Calculated properties

At the r²SCAN+D4 level, MoO$_{2}$Br$_{2}$ (space group Cc) shows a mean atomic volume of 23 Å³ per atom.